DFT results

stibnite Sb2S3, selenium dopant on a sulfur site, 4c site, 3-fold coordinated by antimony, average site–Sb distance 2.75 Å by DD-RSH-CAM (remark: this charge state isn't settled) => shortest Se–S separation, defect charge +2 2.24 Å, off-centre displacement of the Se atom at charge +2 0.51 Å, shortest Se–Sb separation, defect charge -2 2.67 Å, off-centre displacement of the Se atom at charge -2 0.08 Å, shortest Se–Sb separation, defect charge -3 2.62 Å, off-centre displacement of the Se atom at charge -3 0.13 Å